First-principles data

[PBEsol] ordered KLiTe0.5S0.5 (space group Imma): avg. distance from S to its 4 NNs = 2.502 Å